compound  space group  theory  remark  m_e* [m0]
Au₂AsPSe₈  P1, no. 1  r²SCAN+rVV10+SOC  doubtful  0.59